Calculated properties

| Formula | Functional | Remark | Thermochemical threshold energy at 0 K [eV] |
|---|---|---|---|
| loss of Cl⁻ from PCl5 on gas-phase electron attachment to leave neutral PCl4 | CCSD(T)//ωB97X-D3(BJ) | not checked against measurements | -1.14 |